Simulation summary

When orthorhombic Sc5ZrCo6 [Cmmm] is calculated with DFT-r2SCAN, the magnetisation is 0.13 T and the spin polarisation at Fermi level is 30 %.
When La3B4 [Immm] is calculated with DFT-r2SCAN, the magnetisation is 0.002 T and the spin polarisation at Fermi level is 1 %.
When rhombohedral CoAuTe2 [R-3m] is calculated with DFT-r2SCAN, the magnetisation is 0.006 T and the spin polarisation at Fermi level is 36 %.
When monoclinic Sc2Zr [C2/m] is calculated with DFT-r2SCAN, the magnetisation is 0.12 T and the spin polarisation at Fermi level is 4 %.
When rhombohedral K3Ce3HfS8 [R-3m] is calculated with r2SCAN+rVV10, the magnetisation is 0.027 T.
When tetragonal La4Bi2Sb [I-42d] is calculated with r2SCAN+rVV10, the magnetisation is 0.11 T and the spin polarisation at Fermi level is -20 %.
We ran r2SCAN+U on triclinic Cd2Cr3O8 [P-1] and found that its magnetisation is 0.47 T.
We ran DFT-r2SCAN on monoclinic K3PuF6 [P2_1/c] and found that its magnetisation is 0.30 T.
We ran DFT-r2SCAN on TlCoPaS3 [Cmcm] and found that its magnetisation is 0.083 T and its spin polarisation at Fermi level is -100 %.
When hexagonal scandium(II) iodide (ScI2) [P6_3mc] is calculated with r2SCAN+rVV10, the magnetisation is 0.056 T and the spin polarisation at Fermi level is 27 %.
We ran DFT-r2SCAN on monoclinic Ni4PtAl [C2/m] and found that its magnetisation is 0.38 T and its spin polarisation at Fermi level is -66 %.
We ran DFT-r2SCAN on hexagonal Hf6FeGe2 [P-62m] and found that its magnetisation is 0.18 T and its spin polarisation at Fermi level is -24 %.